Q: What does HSE06 on r2SCAN geometries give for an O atom (bonded to 4 In; 3.37 Å from the defect) at interstitial H (charge -1; as a hydroxyl; nearest metals Ga at 2.5 Å, Ga at 2.5 Å, In at 2.5 Å, In at 2.6 Å and In at 2.7 Å) in amorphous In-Ga-O with In:Ga = 3:1 (remark: such values missed their lab check; a learned potential made the glass; metals trap two of the electrons, and in HSE06 such forms are almost never as stable as charge +1)?
A: The quadrupole coupling C_Q of ¹⁷O is -1.74 MHz.

Q: What does HSE06 on r2SCAN geometries give for an O atom (bonded to 1 Ga and 3 Zn; 3.29 Å from the defect) at an O vacancy (charge +2; the missing O was bonded to 1 In, 1 Ga and 2 Zn; nearest metals In at 2.3 Å, Zn at 2.4 Å, Zn at 2.5 Å, Ga at 3.1 Å and Zn at 3.2 Å) in a-In–Ga–Zn–O with cation ratio In:Ga:Zn = 4:1:1 (remark: such values missed their lab check; a learned potential made the glass; includes a lasting rearrangement of the glass)?
A: The quadrupole coupling C_Q of ¹⁷O is 2.29 MHz.

Q: What does HSE06 on r2SCAN geometries give for an O atom (bonded to 1 In, 1 Ga and 2 Zn; 3.24 Å from the defect) at an O vacancy (charge 0; the missing O was bonded to 1 Ga and 2 Zn; nearest metals Ga at 1.5 Å, Zn at 1.7 Å, Zn at 2.8 Å, In at 3.1 Å and Ga at 3.6 Å) in amorphous InGaZnO4 of low density (4.75 g/cm³) (remark: such values missed their lab check; a learned potential made the glass; the sign means little, as η is near 1)?
A: The quadrupole coupling C_Q of ¹⁷O is -1.62 MHz.

Task: estimate the r²SCAN result for an O atom (bonded to 2 Ga and 1 Zn at 1.82 to 2.00 Å) (the higher in coupling of 2 such) in a-In–Ga–Zn–O with cation ratio In:Ga:Zn = 1:3:2 (defect-free, quenched sample 1) (remark: such values missed their lab check; a learned potential made the glass).
Answer: quadrupole coupling C_Q of ¹⁷O 5.68 MHz and field-gradient asymmetry η 0.52

Task: estimate the HSE06 on r2SCAN geometries result for an O atom (bonded to 1 Ga and 2 Zn; 3.87 Å from the defect) at an O vacancy (charge +2; the missing O was bonded to 4 Zn; nearest metals Zn at 2.0 Å, Zn at 2.1 Å, Zn at 2.2 Å, Zn at 2.8 Å and Zn at 3.3 Å) in a-In–Ga–Zn–O with cation ratio In:Ga:Zn = 1:1:4 (remark: such values missed their lab check; a learned potential made the glass).
Answer: quadrupole coupling C_Q of ¹⁷O 4.20 MHz

Task: estimate the r²SCAN result for an O atom (bonded to 3 Ga; 3.11 Å from the defect) at an O vacancy (charge 0; the missing O was bonded to 3 Ga; nearest metals Ga at 1.4 Å, Ga at 1.5 Å, Ga at 2.3 Å, Ga at 3.2 Å and Ga at 3.6 Å) in amorphous Ga2O3 (remark: such values missed their lab check; a learned potential made the glass).
Answer: quadrupole coupling C_Q of ¹⁷O 5.52 MHz and field-gradient asymmetry η 0.49

Task: estimate the HSE06 on r2SCAN geometries result for an O atom (bonded to 3 In and 1 Zn; 3.55 Å from the defect) at an O vacancy holding two H (charge +2; as one H on metal and a hydroxyl; the missing O was bonded to 3 In; nearest metals In at 2.1 Å, In at 2.1 Å, In at 2.3 Å, In at 3.4 Å and In at 3.6 Å) in amorphous In-Zn oxide (In:Zn = 5:1) (remark: such values missed their lab check; a learned potential made the glass; includes a lasting rearrangement of the glass).
Answer: quadrupole coupling C_Q of ¹⁷O -0.82 MHz

Task: estimate the HSE06 on r2SCAN geometries result for an O atom (bonded to 2 In and 2 Zn; 3.28 Å from the defect) at an O vacancy (charge 0; the missing O was bonded to 3 In and 1 Ga; nearest metals In at 1.7 Å, Ga at 1.7 Å, In at 2.6 Å, In at 2.8 Å and In at 3.5 Å) in a-In–Ga–Zn–O with cation ratio In:Ga:Zn = 3:1:1 (remark: such values missed their lab check; a learned potential made the glass).
Answer: quadrupole coupling C_Q of ¹⁷O 2.64 MHz

Task: estimate the HSE06 on r2SCAN geometries result for an O atom (bonded to 4 In; 3.01 Å from the defect) at an O vacancy holding one H (charge -1; as H on metal; the missing O was bonded to 3 In; nearest metals In at 2.1 Å, In at 2.4 Å, In at 2.5 Å, In at 3.2 Å and In at 3.6 Å) in amorphous In2O3 (remark: such values missed their lab check; a learned potential made the glass; it may ionize in a larger cell; metals trap two of the electrons, and in HSE06 such forms are almost never as stable as charge +1; includes a lasting rearrangement of the glass).
Answer: quadrupole coupling C_Q of ¹⁷O -3.21 MHz

Task: estimate the LAK on r2SCAN geometries result for an O atom (bonded to 2 In and 2 Zn; 2.90 Å from the defect) at interstitial H (charge +1; as a hydroxyl; nearest metals Zn at 2.3 Å, Zn at 2.5 Å, In at 2.5 Å, In at 2.7 Å and In at 2.9 Å) in amorphous In-Ga-Zn oxide (In:Ga:Zn = 5:1:6) (remark: such values missed their lab check; a learned potential made the glass).
Answer: quadrupole coupling C_Q of ¹⁷O 2.02 MHz

Task: estimate the r²SCAN result for an O atom (bonded to 1 Ga and 2 Zn at 1.79 to 1.98 Å) in amorphous Ga-Zn-O with Ga:Zn = 1:5 (defect-free, quenched sample 2) (remark: such values missed their lab check; a learned potential made the glass).
Answer: quadrupole coupling C_Q of ¹⁷O 4.15 MHz and field-gradient asymmetry η 0.70

Q: What does HSE06 on r2SCAN geometries give for an O atom (bonded to 1 Ga and 3 Zn; 3.76 Å from the defect) at interstitial H (charge +1; as a hydroxyl; nearest metals Ga at 2.4 Å, Zn at 2.6 Å, Zn at 2.7 Å, Zn at 2.8 Å and Ga at 3.2 Å) in a-In–Ga–Zn–O with cation ratio In:Ga:Zn = 1:3:6 (remark: such values missed their lab check; a learned potential made the glass; the sign means little, as η is near 1)?
A: The quadrupole coupling C_Q of ¹⁷O is -3.30 MHz.

Task: estimate the r2SCAN with semicore states result for an O atom (bonded to 1 In, 2 Ga and 1 Zn at 1.88 to 2.28 Å) in a-In–Ga–Zn–O with cation ratio In:Ga:Zn = 2:2:1 (defect-free, quenched sample 3) (remark: such values missed their lab check; a learned potential made the glass).
Answer: quadrupole coupling C_Q of ¹⁷O 3.04 MHz

Task: estimate the LAK on r2SCAN geometries result for an O atom (bonded to 1 In and 3 Zn; 2.65 Å from the defect) at interstitial H (charge -1; as H on metal; nearest metals Zn at 1.7 Å, Zn at 1.8 Å, In at 2.7 Å, Zn at 2.7 Å and Zn at 2.9 Å) in amorphous In-Zn oxide (In:Zn = 1:3) (remark: such values missed their lab check; a learned potential made the glass; usually not the lowest form at this charge).
Answer: quadrupole coupling C_Q of ¹⁷O 1.66 MHz

Q: What does HSE06 on r2SCAN geometries give for an O atom (bonded to 3 Ga; 3.55 Å from the defect) at an O vacancy holding two H (charge 0; as two H on metals; the missing O was bonded to 1 In, 2 Ga and 1 Zn; nearest metals Zn at 1.9 Å, Ga at 2.0 Å, In at 2.2 Å, Ga at 3.0 Å and Ga at 3.2 Å) in a-In–Ga–Zn–O with cation ratio In:Ga:Zn = 1:2:1 (remark: such values missed their lab check; a learned potential made the glass; includes a lasting rearrangement of the glass)?
A: The quadrupole coupling C_Q of ¹⁷O is 4.75 MHz.

Q: What does r²SCAN give for an O atom (bonded to 1 In, 1 Ga and 1 Zn at 1.87 to 2.22 Å) in a-In–Ga–Zn–O with cation ratio In:Ga:Zn = 2:1:3 (defect-free, quenched sample 2) (remark: such values missed their lab check; a learned potential made the glass)?
A: The quadrupole coupling C_Q of ¹⁷O is 4.26 MHz and the field-gradient asymmetry η is 0.62.